First-principles data

r2SCAN+rVV10 run on Cu2NbNi2Pt (Imm2, orthorhombic) (remark: doubtful: it includes the strain energy of another functional's geometry) finished: energy of mixing from NbPtCu4 and NbPtNi4 in the F-43m structure = 2.182 meV/atom